Computed values

Formula; Space group; Theory; Result
Ag₅Pd₂F₁₂; No. 2; DFT-r2SCAN; calculated band gap 0.62 eV
Bi₂MgTe₄; No. 166; r2SCAN+SOC; "spin-splitting energy ΔE (VB) 0.00 meV; spin-splitting parameter α of the valence band 0.00 eV Å; magnitude of the conduction-band spin splitting 0.00 meV; spin-splitting parameter α of the conduction band 0.00 eV Å"
KAm₂F₈; No. 12; DFT-r2SCAN; calculated band gap including spin-orbit coupling 0.00 eV
ScNiRhSi3; I4/mmm; DFT-r2SCAN; "Sc 3d projected DOS at the Fermi level (states/eV per Sc atom) 0.71; Ni 3d projected DOS at the Fermi level (states/eV per Ni atom) 0.21; Rh 4d projected DOS at the Fermi level (states/eV per Rh atom) 0.28; Si 3p projected DOS at the Fermi level (states/eV per Si atom) 0.19"